Calculated properties

Compound	Space group	Case	experiment	Method	Result
TiPd3Zn2H	Cmmm	-	-	r2SCAN	formation enthalpy -0.40 eV/atom
Tl2Zr(BO3)2	R-3m	start: r²SCAN	-	G₀W₀@r2SCAN	smallest direct quasiparticle gap from G0W0 on top of r2SCAN 5.23 eV; G₀W₀/r²SCAN gap difference Eg(direct) − Eg(fundamental) 0.00 eV
ordered MgCuGe0.5Si0.5	P4mm	-	-	r2SCAN	bulk resistivity at room temperature 8.2 μΩ cm
zirconium trichloride (ZrCl3)	P63/mcm	-	ZrCl3 (phase not stated): density 3 g/cm³ (291 K)	PBE	mass per unit volume 2.39 g/cc; energy above the convex hull of competing phases -6 meV per atom; cohesive energy of the solid 4.44 eV/atom; electronic DOS g(EF) 0.22 per eV per atom